Bi₂Cu₄S₅ in R-3m, rhombohedral
functional: DFT-r2SCAN
energy of formation: -0.26 eV per atom

Bi2FeGaO6 in C2/m
functional: r²SCAN+U
energy of formation: -1.63 eV per atom

TlCr5Te8 in C2/m
functional: r²SCAN+rVV10
energy of formation: -0.44 eV per atom

KAgBi₂O₄ in C2, monoclinic
functional: DFT-r2SCAN
energy of formation: -1.12 eV per atom

Li2FeO4 in Fddd
functional: r²SCAN+U
energy of formation: -1.35 eV per atom

Mn₇TaO₁₂ in Im-3, cubic
functional: DFT-r2SCAN
energy of formation: -1.96 eV per atom

TaCoAs in Pnma
functional: DFT-r2SCAN
energy of formation: -0.37 eV per atom

Y₄Zn₃Sn₄ in R3m, rhombohedral, spin polarisation off
functional: DFT-r2SCAN
energy of formation: -0.69 eV per atom

hexagonal-diamond germanium
functional: DFT-r2SCAN
energy of formation: 0.02 eV per atom

Cu3VSe4 in P-43m
functional: DFT-r2SCAN
energy of formation: -0.58 eV per atom

Zr6FeNi2 in I4/mcm
functional: DFT-PBE
energy of formation: -0.27 eV per atom

Li₃ZnInGe₂ in R3m, rhombohedral
functional: r²SCAN+rVV10
energy of formation: -0.28 eV per atom

CaCrHO₂ in P4₂/mnm, tetragonal
functional: r²SCAN+rVV10
energy of formation: -2.13 eV per atom

Li₂NdTe₂ in P-3m1, trigonal
functional: DFT-r2SCAN
energy of formation: -1.33 eV per atom

MnVF₆ in P-1, triclinic
functional: r²SCAN+U
energy of formation: -3.02 eV per atom

Ga-jadeite (NaGaSi₂O₆)
functional: DFT-PBE
energy of formation: -2.42 eV per atom